Computed values

As measured, CuGaS2 (I-42d) has a density of 4.4 g/cm³ (gallite, calculated from lattice constants, X-ray cell). At the r2SCAN+rVV10 level, chalcopyrite copper gallium sulfide (space group #122) shows a density of 4.46 g/cm³, an energy above competing phases of -82 meV/atom and a cohesive energy of 4.04 eV/atom.
At the r2SCAN+rVV10 level, hexagonal Cl$_3$KSc (space group #194) shows an energy of formation of -2.3 eV/atom.
At the a calculation of effective masses (r2SCAN on HSE06's structure, without spin-orbit coupling) level, tetragonal zinc silicon arsenide (ZnSiAs$_2$) (space group #112) shows a distance from the holes' edge to the other spin's of 0.00 eV and a mean mass of the heavier carrier in r2SCAN of 0.34 mₑ.
According to HSE06 hybrid DFT, orthorhombic InPSZn (space group #31) has a calculated band gap of 1.6 eV.